Calculated properties

| Compound | Symmetry | Method | net magnetic moment μ [Bohr magnetons per atom] |
|---|---|---|---|
| MgV2Mo2S8 | Imm2 | DFT (r2SCAN) | 0.0 |
| Ag2CuMnO4 | P2/m | r²SCAN+U | 0.0 |